{"compound": "Heusler VNi2Al", "system": "(110) face, 8.1 Å thick film", "experiment": "bulk VNi2Al (Heusler, Fm-3m): band gap 0 eV (a metal, no gap)", "method": "mBEEF", "calculated electronic band gap [eV]": 0.00}
{"compound": "Co2Pd6Ni intermetallic", "space_group": "Fmmm, orthorhombic", "system": "(100) face, 3.8 Å thick film", "method": "DFT-HSE06", "calculated electronic band gap [eV]": 0.00}
{"compound": "Ca2AgIn intermetallic", "space_group": "Pmma, orthorhombic", "system": "(001) face, 10.5 Å thick film", "method": "DFT-HSE06", "calculated electronic band gap [eV]": 0.00}
{"compound": "Ta2MoN3", "space_group": "Pmc21", "system": "(110) surface, 8.2 Å film", "method": "HISS", "calculated electronic band gap [eV]": 0.00}
{"compound": "CaZnAs (calcium zinc arsenide)", "space_group": "C2/m, monoclinic", "system": "(010) face, 10.5 Å thick film", "method": "HSE12s", "calculated electronic band gap [eV]": 0.82}
{"compound": "SrZnBiH", "space_group": "P3m1", "system": "(11-20) surface, 9.0 Å film", "method": "HSE12", "calculated electronic band gap [eV]": 2.15}
{"compound": "Rh4NiZn intermetallic", "space_group": "C2/m, monoclinic", "system": "(010) face, 11.8 Å thick film", "method": "r2SCAN+rVV10", "calculated electronic band gap [eV]": 0.00}
{"compound": "LaAu2GaSn", "space_group": "P4/nmm", "system": "(100) surface, 6.8 Å film", "method": "r2SCAN+SOC", "calculated electronic band gap [eV]": 0.00}
{"compound": "Ti6Pb2O (titanium lead oxide)", "space_group": "P-3m1, trigonal", "method": "SCAN", "calculated electronic band gap [eV]": 0.00}
{"compound": "Mg2SeS", "space_group": "P4/mmm, tetragonal", "method": "GW (G0W0 from PBE)", "calculated electronic band gap [eV]": 3.35}
{"compound": "CdHgSeTe", "space_group": "Pmc21, orthorhombic", "system": "(110) face, 7.7 Å thick film", "method": "DFT-HSE06", "calculated electronic band gap [eV]": 1.72}
{"compound": "SrMoO4 (strontium molybdenum oxide)", "space_group": "P21/c, monoclinic", "system": "(001) face, 3.5 Å thick film", "method": "DFT-HSE06", "calculated electronic band gap [eV]": 5.98}
{"compound": "Na5HCl4", "space_group": "R-3m, rhombohedral", "method": "DFT-HSE06", "calculated electronic band gap [eV]": 4.98}
{"compound": "Ir3Cu2 intermetallic", "space_group": "R-3m, rhombohedral", "system": "(10-11) face, 4.6 Å thick film", "method": "DFT-HSE06", "calculated electronic band gap [eV]": 0.00}
{"compound": "ScPt2Ge (scandium platinum germanide)", "space_group": "Cmcm, orthorhombic", "method": "DFT-r2SCAN", "calculated electronic band gap [eV]": 0.00}
{"compound": "La3Pd intermetallic", "system": "(100) film, thickness ≈ 7 Å, Y substituted for the outermost La", "method": "HSE12s", "calculated electronic band gap [eV]": 0.00}